crystal	system	functional	remark	tin-119 hyperfine tensor eigenvalue with the smallest absolute value [MHz]	intermediate-magnitude principal value of the ¹¹⁹Sn hyperfine tensor [MHz]	A(¹¹⁹Sn) principal value (largest in magnitude) [MHz]
cassiterite (tin dioxide)	$\mathrm{Y_{Sn}}$ center, charge 0, spin 1/2, about Cs symmetry, nucleus: Sn with 6 O at 2.06 to 2.08 Å, 4.74 Å from the atom with the most spin, mean of 2 alike	HSE06	the isotropic part lacks core polarization	17.3	20.1	20.2